First-principles data

AlN(0001) 2×2 (N adatoms, H-covered), reaction H(g) + H* → H2(g) (abstraction by a radical) at a surface N adatom, 1.00 nm² surface cell by r2SCAN+rVV10 -> qB(reacting N, TS) -1.75 e
(0001) surface of β-Si3N4 terminated by Cl (6.0 nm⁻²) and NH (6.0 nm⁻²), etch step (*N)2SiCl2 + HF(g) → (*N)SiCl2F + *NH (HF breaking the Si-N back bond; once the site has reacted with 1 HCl; the site also has a dative bond to *NH2), 1.50 nm² surface cell by r2SCAN+rVV10 (remark: charges from the smooth valence density) -> AIM atomic charge of the reacting N at the TS geometry -2.16 e, AIM atomic charge of the reacting Si at the TS geometry 2.95 e, AIM atomic charge of the reacting F at the TS geometry -0.78 e, AIM atomic charge of the reacting H at the TS geometry 0.62 e